First-principles data

At the HSE06 level, an O atom (bonded to 1 Si at 1.63 Å and 2 Hf at 2.10 to 2.40 Å; 2.3 Å from the defect's centre; 0.3 Å into the amorphous HfO2 from the SiO2/HfO2 interface nearest the channel's upper face) at an O vacancy (charge 0; 0.9 Å into the amorphous HfO2 from the SiO2/HfO2 interface nearest the channel's upper face) in a stack of HfO2/SiO2/Si(110) (remark: one small model of the interface) shows a net charge on O from ground-state IAO population analysis of -0.85 e.
According to PBEsol on r2SCAN+rVV10 geometries, perovskite BaTiO3 with 1 La for Ba and 1 Na for Ba in 8 formula units (lowest arrangement found, stress-free, space group Cm, pseudocubic axes a ≤ b ≤ c) (remark: not checked against measurements) has an a-axis Born effective charge averaged over the O atoms of -3.12 e, a site-averaged b-axis Born effective charge of oxygen of -3.05 e and a mean oxygen Born dynamical charge along c of -3.05 e.
According to B3LYP-D4/C-PCM, the intermediate in the aqueous cleavage of the Ge-Si bond of GeH3-SiH3 (a cluster model of SiGe) by OH⁻ with N(CH3)4⁺ (3 further explicit waters, etchant at 1 mol/L, its parts already together, direct path with no adduct; at this point: with the bond broken and a new group on the center) has an interatomic distance r(Ge-Si) for the bond to the departing group of 4.338 angstrom, an interatomic distance between Ge and O in the new bond of 1.827 angstrom and an angle subtended at the central atom by the added group and the leaving group of 44 degrees.
At the LAK ΔSCF on r2SCAN geometries level, a metal with a share of the trapped electrons at an O vacancy holding one H (charge -1; with two electrons trapped on metals) in a-InGaZnO4 (cooling rate 270 K/ps) (remark: not checked against measurements; a learned potential made the glass; without the cell's charged background, about 0.2 eV higher per unit of positive charge; most sites may ionize in a larger cell; some sites aren't minima in HSE06; most sites include a lasting rearrangement of the glass; most sites are probably less stable than at charge +1) shows a site-averaged In 3d CLS (28 In sites, site BE minus mean In BE in the defect-free film) of -0.37 eV, an In 3d XPS binding-energy shift from the element's average in the defect-free film (lowest of 28 sites occupied by In) of -1.00 eV, a maximum ΔEB(In 3d) over 28 In-occupied sites, referenced to the mean for In in the defect-free film of 0.41 eV, a mean In 3d binding energy of the 10 sites bound to 3 O minus that of all In atoms in the defect-free film of -0.34 eV, a mean In 3d binding energy of the 9 sites bound to 4 O minus that of all In atoms in the defect-free film of -0.42 eV and a mean In 3d binding energy of the 7 sites bound to 5 O minus that of all In atoms in the defect-free film of -0.48 eV.
At the RPBE ΔSCF on r2SCAN+rVV10 geometries level, a surface Co atom (bonded to 7 Si, and to Ta of the adsorbate; 0.4 Å below the adsorbate-free surface's top heavy atom) beside intact adsorbed TaF5 on Si-terminated bare CoSi2(111) surface (outermost trilayer Si-Co-Si) (coverage 0.91 × 10¹⁴ cm⁻²) (remark: its lab check passed, but had no case like this; partly dissociated, with a bond stretched by over 18%) shows a Co 2p3/2 binding energy shift relative to the substrate peak of 0.35 eV.
At the PBEsol ΔSCF on r2SCAN+rVV10 geometries level, a C atom (bonded to 3 H and N; C-N 1.47 Å; one of 2 alike) of intact adsorbed ZrCp(NMe2)3 on F-covered Si(100)-p(2×1) with all dimers doubly occupied (one F per dimer Si) (coverage 0.85 × 10¹⁴ cm⁻²) (remark: not checked against measurements; at best metastable, as a reacted form is lower) shows a C 1s BE shift vs. C bonded to 3 H and N in ZrCp(NMe2)3(g) of 0.41 eV.
According to PBEsol, Ti2AlN (space group P63/mmc) (MAX phase, relaxed shear along [1-100] on (0001)) (remark: not checked against measurements) has a shear strain (engineering) at peak stress of 12.2 %.
According to RPBE//rev-vdW-DF2, the reaction Rh(EtCp)(cod)* → Rh(cod)* + (EtCp)* on Rh(111) precovered with 1.3 (EtCp) per nm² (1.57 nm² cell, cod: 1,5-cyclooctadiene) (remark: the path may rise further; only an estimate, as no saddle converged; the reactant is unbound in this method, so this means little) has an energy barrier for the surface reaction from the adsorbed initial state of 1.45 eV.
According to r2SCAN, Ir on Ga's site in zinc-blende GaAs (space group F-43m) (net spin 0 μB at charge +2 and 1 μB at charge +1) (remark: such values missed their lab check) has a structural relaxation energy of the q = +2 state from the atomic positions of the q = +1 state of 0.12 eV, an electron–phonon coupling strength (Huang–Rhys factor) in charge state +2, from the geometry of charge state +1 of 8.6, a ħω_eff, charge state q = +2, along the +2/+1 configuration coordinate of 13 meV, a structural relaxation energy of the q = +1 state from the atomic positions of the q = +2 state of 0.13 eV, an electron–phonon coupling strength (Huang–Rhys factor) in charge state +1, from the geometry of charge state +2 of 8.8 and a ħω_eff, charge state q = +1, along the +2/+1 configuration coordinate of 14 meV.
According to harmonic transition-state theory on optB88-vdW//rev-vdW-DF2, the reaction Zr(cyclo[C(CH3)CHCCHCH])* → Zr* + cyclo[C(CH3)CHCCHCH]* on Al-terminated D023-ZrAl3(110) (remark: the same calculation in rev-vdW-DF2 missed its lab check on barriers) has a log10 of the rate constant of the forward reaction in s⁻¹ at 200 °C of -10.8, a log10 of the rate constant of the forward reaction in s⁻¹ at 300 °C of -6.6, a log10 of the rate constant of the forward reaction in s⁻¹ at 400 °C of -3.6 and a log10 kb (s⁻¹ per site, unit coverages) at 300 °C of 6.5.
According to ωB97M-V//ωB97X-D3(BJ), the gas-phase abstraction reaction of Cl atoms with RuH2(PF3)4 to give RuH(PF3)4 and HCl (remark: this method missed its lab check on transition metals' reaction enthalpies) has an enthalpy of reaction at 298 K of -106.0 kJ mol⁻¹, a ΔG_rxn (100 °C, 1 bar) of -115.7 kJ mol⁻¹, a ΔG_rxn (200 °C, 1 bar) of -118.3 kJ mol⁻¹, a ΔG_rxn (300 °C, 1 bar) of -120.7 kJ mol⁻¹ and a ΔG_rxn (400 °C, 1 bar) of -123.1 kJ mol⁻¹.
According to r2SCAN, a single Ar atom inserted into amorphous MoN (in one cell, at the most stable site, with nearby atoms N 2.45, N 2.64, Mo 2.68, N 2.71, Mo 2.72, N 2.79, Mo 3.03, Mo 3.08, Mo 3.14, Mo 3.35, Mo 3.37, Mo 3.42 Å away, without zero-point energy) (remark: not checked against measurements; a site's energy may be too low, if the glass itself settled; a most stable site has a host atom moved to another place, and a lower one may have been missed; a learned potential made the glass) has a solution energy at the most stable site per atom, relative to Ar gas of 4.22 eV.